## TiWCN (space group Pmn2_1)
PBEsol results
DOS within ~0.2 eV of EF: 0.750 states/eV per atom
Hill-averaged shear modulus GH: 210.9 GPa
E_VRH: 521.4 GPa
Hill-averaged Poisson ratio: 0.236
speed of sound (longitudinal, polycrystalline): 7.542 km/s
transverse wave speed cT in a polycrystalline solid: 4.432 km/s

## AgAuIn2 (space group Amm2)
WC results
DOS within ~0.2 eV of EF: 0.310 states/eV per atom

## In3AsSb2 (space group P-3m1)
r2SCAN results
DOS within ~0.2 eV of EF: 0.534 states/eV per atom

## CaNbO3 (space group R3c)
MS-PBEl results
DOS within ~0.2 eV of EF: 0.318 states/eV per atom

## WH (space group P63/mmc), -4.5% biaxial strain in the (0001) plane
HSE06 results
DOS within ~0.2 eV of EF: 0.329 states/eV per atom
mean Fermi velocity ⟨vF⟩: 5.043 10⁵ m/s
strain energy: 77.46 meV atom⁻¹
mean in-plane normal stress in the tension-positive convention: -33.70 GPa

## BaAlZn2Ga2 (space group P-3m1), on the lattice of BaMgZn2Ga2
PBEsol results
DOS within ~0.2 eV of EF: 0.470 states/eV per atom
direction-averaged ωp: 5.671 eV
in-plane Drude plasma frequency: 6.461 eV
c-axis unscreened plasma energy: 3.605 eV
orientation-averaged ρλ product: 13.06 10⁻¹⁶ Ω m²
ρλ perpendicular to the c-axis: 10.56 10⁻¹⁶ Ω m²

## Mg2Y (space group Fd-3m)
HSE06 results
DOS within ~0.2 eV of EF: 0.734 states/eV per atom

## Ti2TaAl (space group Fm-3m)
HSE12 results
DOS within ~0.2 eV of EF: 0.738 states/eV per atom
mean Fermi velocity ⟨vF⟩: 4.509 10⁵ m/s

## BaAs3 (space group C2/m), -0.8% biaxial strain in the (001) plane
PBEsol results
DOS within ~0.2 eV of EF: 0.133 states/eV per atom
strain energy: 0.849 meV atom⁻¹
mean in-plane normal stress in the tension-positive convention: -0.606 GPa

## SrCaLa2Pt (space group P4/mmm)
PBEsol results
DOS within ~0.2 eV of EF: 1.092 states/eV per atom
Hill-averaged shear modulus GH: 16.52 GPa
E_VRH: 43.33 GPa
elastic constant C11: 77.04 GPa
elastic constant C12: 32.46 GPa
elastic constant C13: 18.57 GPa

## ScPdZnSn (space group F-43m)
HSE12s+SOC results
DOS within ~0.2 eV of EF: 0.396 states/eV per atom
mean Fermi velocity ⟨vF⟩: 7.042 10⁵ m/s

## V4S3O3 (space group C2)
PBEsol results
DOS within ~0.2 eV of EF: 0.736 states/eV per atom
spin polarization ratio near the Fermi energy: 88.44 %

## SrSi2 (space group R-3m)
TPSS results
DOS within ~0.2 eV of EF: 0.177 states/eV per atom

## ordered YSe0.5S0.5 (space group R3m)
optB88-vdW results
DOS within ~0.2 eV of EF: 0.169 states/eV per atom

## Ti4CuGaN2 (space group P-6m2)
rev-vdW-DF2 results
DOS within ~0.2 eV of EF: 0.607 states/eV per atom

## Cu5Ge (space group R32)
SOGGA results
DOS within ~0.2 eV of EF: 0.279 states/eV per atom